DFT results

At the rev-vdW-DF2 level, CdI2-type magnesium iodide in P-3m1 shows an elastic tensor component C44 of 5.95 GPa and a Poisson's ratio from the Hill-averaged bulk and shear moduli of 0.256. At the SevenNet-l3i5 (machine-learned potential) level, BaSr5GaBiO2 in P4/mmm shows an elastic tensor component C44 of 14.93 GPa, a frequency of the highest optical mode at Γ in the computed cell of 242.1 cm^-1, a Poisson's ratio from the Hill-averaged bulk and shear moduli of 0.263, a polycrystalline longitudinal sound velocity of 3.147 km/s, a transverse wave speed c_T in a polycrystalline solid of 1.784 km/s and a Debye temperature from elastic constants of 192.1 K. At the MACE-MPA-0 (machine-learned potential) level, CsYCdN2 in P-4m2 shows an elastic tensor component C44 of 5.46 GPa and a Poisson's ratio from the Hill-averaged bulk and shear moduli of 0.316. At the SevenNet-0 (machine-learned potential) level, Au2CuSn3 in P-3m1 shows an elastic tensor component C44 of 16.38 GPa and a Poisson's ratio from the Hill-averaged bulk and shear moduli of 0.422. At the DFT (PBE) level, GaAlNP in R3m shows an elastic tensor component C44 of 52.04 GPa, a Poisson's ratio from the Hill-averaged bulk and shear moduli of 0.304, a Vickers hardness (empirical model) of 6.873 GPa, a polycrystalline longitudinal sound velocity of 6.617 km/s, a transverse wave speed c_T in a polycrystalline solid of 3.513 km/s and a Debye temperature from elastic constants of 464.4 K. According to PET-MAD-S 1.6+D3(BJ) (machine-learned potential), BiSbSeTe2 in R3m has an elastic tensor component C44 of 20.23 GPa and a Poisson's ratio from the Hill-averaged bulk and shear moduli of 0.273. At the DFT (PBEsol) level, K5Ba2Sb3 in I4/mmm shows an elastic tensor component C44 of 8.74 GPa and a frequency of the highest optical mode at Γ in the computed cell of 128.8 cm^-1. At the PET-MAD-S 1.6+D3(BJ) (machine-learned potential) level, Cs2HI in P4/mbm shows an elastic tensor component C44 of 7.12 GPa and a frequency of the highest optical mode at Γ in the computed cell of 607.1 cm^-1. According to MACE-MPA-0 (machine-learned potential), KNiFeAs2 in I-4m2 has an elastic tensor component C44 of 19.51 GPa, a Poisson's ratio from the Hill-averaged bulk and shear moduli of 0.294, a polycrystalline longitudinal sound velocity of 3.680 km/s, a transverse wave speed c_T in a polycrystalline solid of 1.988 km/s and a Debye temperature from elastic constants of 243.9 K. According to PET-OMAD-S (machine-learned potential), TaVN2 in P31m has an elastic tensor component C44 of 176.0 GPa and a frequency of the highest optical mode at Γ in the computed cell of 713.5 cm^-1. At the PET-OMAD-S (machine-learned potential) level, Ta2WMo2 in I4mm shows an elastic tensor component C44 of 70.98 GPa. At the MACE-MPA-0 (machine-learned potential) level, Fe2VN3 in P3m1 shows an elastic tensor component C44 of 29.52 GPa. According to MACE-MPA-0 (machine-learned potential), CdZnNCl in R3m has an elastic tensor component C44 of 2.07 GPa. At the EAM (force field) level, iron palladium in R-3m shows an elastic tensor component C44 of 46.02 GPa, a Poisson's ratio from the Hill-averaged bulk and shear moduli of 0.361, a polycrystalline longitudinal sound velocity of 4.888 km/s, a transverse wave speed c_T in a polycrystalline solid of 2.282 km/s and a Debye temperature from elastic constants of 323.1 K. At the MACE-MPA-0 (machine-learned potential) level, CdInAlO4 in R3m shows an elastic tensor component C44 of 30.16 GPa, a Poisson's ratio from the Hill-averaged bulk and shear moduli of 0.367, a polycrystalline longitudinal sound velocity of 5.795 km/s, a transverse wave speed c_T in a polycrystalline solid of 2.660 km/s and a Debye temperature from elastic constants of 382.6 K. According to SevenNet-l3i5 (machine-learned potential), MgBi2O6 in P42/mnm has an elastic tensor component C44 of 50.09 GPa and a Poisson's ratio from the Hill-averaged bulk and shear moduli of 0.301.